DFT results

With PBEsol on rescaled r²SCAN geometries, we obtain for (111) cleavage with Bi replacing Al atoms at the fracture plane in cubic Al (aluminium) [No. 225] (Bi areal density 3.63 nm⁻², i.e. 1 per 4 in-plane primitive cells, uncharged cell, interlayer spacing 2.30 Å at the cut) (remark: the same calculation in r2SCAN missed its lab check; the guests' form in the crystal is probably only metastable) a change in relaxed work of separation per Bi atom (bulk-to-surface segregation energy, negative if embrittling) of -1.83 eV and a relative change in relaxed W_sep vs. the pure crystal of -53.6 %. Calculations on (111) cleavage with Bi replacing Cu atoms at the fracture plane in cubic Cu (copper) [No. 225] (Bi areal density 4.52 nm⁻², i.e. 1 per 4 in-plane primitive cells, uncharged cell, interlayer spacing 2.06 Å at the cut) with RPBE on rescaled r²SCAN geometries (remark: the same calculation in r2SCAN missed its lab check; the guests by themselves already part the crystal) yield a change in relaxed work of separation per Bi atom (bulk-to-surface segregation energy, negative if embrittling) of -2.45 eV and a relative change in relaxed W_sep vs. the pure crystal of -75.5 %.